Computed values

HSE run on HfO2 (space group Pca21), Al on Hf's site next to F on O's site, charge +1, spin 1/2, on the O site with 3 Hf at a mean 2.10 Å, about C1 symmetry, nucleus: Hf with 7 O at 2.01 to 2.55 Å, 2.55 Å from the atom with the most spin (remark: a lower, rearranged state exists; the electron may be partly the host's own; the isotropic part lacks core polarization) finished: isotropic ¹⁷⁷Hf hyperfine coupling a = -5.37 MHz, axial ¹⁷⁷Hf hyperfine coupling b (A∥ = a + 2b) = 0.85 MHz
HISS run on an O vacancy with added 2 H near the interface of orthorhombic HfO2(100) on amorphous SiO2, 0.7 Å into the orthorhombic HfO2 from interface 1 (remark: one site in one model; a metastable level in HSE06; the same calculation in HSE06 missed its lab check) finished: transition level above valence band of orthorhombic HfO2 (+2/+1) = 5.75 eV, transition level above valence band of orthorhombic HfO2 (+1/0) = 4.27 eV
r²SCAN run on V_O–H complex near the a-La2O3/a-SiO2 interface, distance from interface 1 into the amorphous SiO2: 6.0 Å (remark: one site in one model; includes a wider rearrangement of the stack; the same calculation in HSE06 missed its lab check) finished: transition level above valence band of amorphous La2O3 (+1/0) = 1.86 eV, transition level above valence band of amorphous La2O3 (0/-1) = 2.76 eV
r2SCAN with half a core hole run on non-crystalline Ga-Zn oxide of metal composition Ga:Zn = 1:2, O atom (of a hydroxyl; neighbours Ga at 1.88 Å (which has 4 O), Zn at 1.98 Å (4 O); H at 1.037 Å; 1.04 Å from the defect) at interstitial H (charge +1; as a hydroxyl; nearest metals Ga at 2.3 Å, Zn at 2.4 Å, Ga at 2.4 Å, Ga at 2.6 Å and Zn at 2.7 Å), 1 eV broadening, energies calibrated against the measured ZnO peak (remark: such values missed their lab check; a learned potential made the glass) finished: onset of the O K-edge absorption (where the cross-section reaches 0.25 Mb) = 533.68 eV, centroid of the O K-edge absorption (over 528 to 548 eV) = 540.37 eV, peak energy of the O K-edge absorption (1st of 2 peaks) = 536.0 eV, peak energy of the O K-edge absorption (2nd of 2 peaks) = 541.7 eV
r2SCAN ΔSCF run on monoclinic zirconia (space group P21/c), Sc_Zr-F_O associate, charge 0, on the O site with 3 Zr at 2.05 to 2.16 Å, atom: F with 2 Zr at 2.16 to 2.28 Å, 1 Sc at 2.18 Å and 4 O at 2.53 to 2.77 Å, part of the defect (remark: such values missed their lab check, which had only other elements) finished: core-level F 1s binding-energy shift (relative to F on O's site at charge +1) = -0.47 eV, initial-state part of the F 1s shift (relative to F on O's site at charge +1) = -0.48 eV, final-state (screening) part of the F 1s shift (relative to F on O's site at charge +1) = 0.01 eV
DD-PBE0 run on F_O in amorphous In-Ga oxide (In:Ga = 3:1), O site, first-shell In at 2.15, 2.16, 2.17 and 2.21 Å in the undefected cell (remark: a learned potential made the glass; not checked against measurements; one site in one model) finished: Fermi level, counted upwards from the conduction band minimum, at which the ion takes two electrons and parts into a neutral O vacancy and a distant ion (charge +1) = 0.63 eV
HSE06 ΔSCF on r2SCAN geometries run on amorphous-phase In2O3, O atom (neighbours In at 2.11 Å (which has 5 O), In at 2.14 Å (5 O), In at 2.33 Å (6 O), In at 2.39 Å (6 O); 2.53 Å from the defect) at an O vacancy (charge +2; the missing O was bonded to 3 In; nearest metals In at 2.3 Å, In at 2.3 Å, In at 2.6 Å, In at 3.0 Å and In at 3.5 Å) (remark: not checked against measurements; a learned potential made the glass; includes a lasting rearrangement of the glass; without the cell's charged background, about 0.2 eV higher per unit of positive charge) finished: core-level O 1s binding-energy shift (relative to its element's mean in the defect-free film) = 0.19 eV
optB88-vdW//rev-vdW-DF2 run on surface reaction SiCl(CH3)3_ads → SiCl(CH3)2_ads + CH3_ads over Ni(111) (remark: the same calculation in rev-vdW-DF2 missed its lab check; a lower path, on which other bonds change too, may exist) finished: activation barrier from the adsorbed reactant = 1.55 eV, energy of the transition state relative to the gas-phase reactant = 0.87 eV
G0W0@ωB97X-D3(BJ)//ωB97X-D3(BJ) run on gaseous MoSF3, name: trifluorosulfidomolybdenum (remark: not checked against measurements) finished: binding energy of occupied level 13 (counted from the highest, with levels of like energy grouped) = 36.4 eV
HSE run on interstitial H in amorphous In-Sn oxide (In:Sn = 5:1) (remark: a learned potential made the glass; the activation energy is too high, to judge by measurements on In-Ga-Zn oxides) finished: standard deviation over samples of the long-range migration barrier from the deepest site (charge +1) = 0.08 eV
LAK on r2SCAN geometries run on non-crystalline In-Zn oxide of metal composition In:Zn = 2:1, In atom (bonded to 6 O; 3.72 Å from the defect) at interstitial H (charge +1; as a hydroxyl; nearest metals In at 2.6 Å, In at 2.6 Å, In at 2.9 Å, In at 3.4 Å and In at 3.5 Å) (remark: such values missed their lab check, which had only other elements; a learned potential made the glass; the sign means little, as η is near 1) finished: quadrupole coupling C_Q of ¹¹⁵In = -275 MHz
r²SCAN run on cubic OsSi (osmium monosilicide) (space group Pm-3m), freestanding nanowire (growth direction [100], diameter 0.47 nm), modeled as a periodic Os2Si2 cell of 4 atoms (remark: not checked against measurements; magnetic here, unlike the bulk, perhaps spuriously) finished: excess energy over the bulk crystal (0 K) = 1.969 eV/atom, excess energy per nominal surface area (0 K) = 2.91 J/m²
RPBE run on B diffusion along the coincidence interface between Cu (111) and the (0001) face of β-Si3N4, commensurate 9:1 interface supercell, rotated 0°, Si3N4 strained -0.3%/-0.3% (remark: the same calculation in r2SCAN missed its lab check; an idealized interface; a path might leave an antisite behind) finished: migration barrier of the interstitial B (along [-101]) = 0.99 eV, migration barrier of the interstitial B (along [1-21]) = 0.99 eV
r²SCAN run on cubic Pt (platinum) (space group Fm-3m), P_i diffusion, highest saddle point along the three-dimensional migration path, P with 7 Pt in its first coordination shell (remark: run without spin, though r2SCAN would give the crystal moments; rough, from a coarse k-mesh) finished: relaxation volume = 22.7 Å³
TASK run on Si monovacancy near the interface between Si3N4 and Si(001), 3.8 Å into the Si from interface 1, at a site bonded to 4 Si (remark: one site in one model; a metastable level in HSE06; the defect moves or rebonds away from this site; includes a wider rearrangement of the stack; the carrier is trapped on other atoms nearby; not converged with the cell's size; the same calculation in HSE06 missed its lab check) finished: transition level above valence band of Si (+1/0) = 0.02 eV
rev-vdW-DF2 run on β-Si3N4(0001) with 6.0 NH2 and 6.0 NH per nm², band of the scissor of NH2 bonded to Si (one mode per cell) at the reacting site after the step N-Hf(NH2)(NMe2)2* + NH3 → N-Hf(NH2)2(NMe2)* + HNMe2 (earlier: Hf(NMe2)4 binds at N-H and loses NMe2 as HNMe2, then NH3 replaces the grafted group's NMe2 with NH2, releasing HNMe2), 1.5 nm² cell (remark: such values missed their lab check in r2SCAN+rVV10; the product may have lower forms) finished: harmonic wavenumber = 1497 cm-1